According to DFT-PBE, KTiS2 (space group R-3m, No. 166) has a D_calc of 2.97 g/cm³, a ΔE vs. competing phases of 56 meV/atom, a crystal binding energy relative to isolated atoms of 4.43 eV/atom and a density of states at the Fermi level of 0.37 per eV per atom. According to DFT-r2SCAN, CaBrCl (space group P4/nmm, No. 129) has a D_calc of 2.78 g/cm³, a ΔE vs. competing phases of 247 meV/atom and a crystal binding energy relative to isolated atoms of 3.85 eV/atom. According to r2SCAN+rVV10, Hg7P4Cl6 (space group Pa-3, No. 205) has a D_calc of 6.89 g/cm³, a ΔE vs. competing phases of -1 meV/atom and a crystal binding energy relative to isolated atoms of 2.17 eV/atom. At the r2SCAN+rVV10 level, Lu2HgS4 (space group Pnma, No. 62) shows a D_calc of 6.85 g/cm³, a ΔE vs. competing phases of 34 meV/atom and a crystal binding energy relative to isolated atoms of 4.88 eV/atom. In experiments on Zn2P2O7 (α, C2/c), the density is 4.13 g/cm³ (single crystal, X-ray density, X-ray diffraction). According to DFT-r2SCAN, Zn2P2O7 (space group Pmn2_1, No. 31) has a D_calc of 2.93 g/cm³, a ΔE vs. competing phases of 35 meV/atom and a crystal binding energy relative to isolated atoms of 4.84 eV/atom. At the DFT-r2SCAN level, MgSc2S4 (space group Fd-3m, No. 227) shows a D_calc of 2.66 g/cm³, a ΔE vs. competing phases of -14 meV/atom and a crystal binding energy relative to isolated atoms of 5.15 eV/atom. According to r2SCAN+D4, ThZr2Ir3Sb3 (space group Imm2, No. 44) has a D_calc of 11.16 g/cm³ and a ΔE vs. competing phases of 37 meV/atom. According to DFT-PBE, RbRh2BiSb (space group I4mm) has a D_calc of 7.42 g/cm³, a ΔE vs. competing phases of -4 meV/atom, a crystal binding energy relative to isolated atoms of 3.84 eV/atom and a density of states at the Fermi level of 0.41 per eV per atom.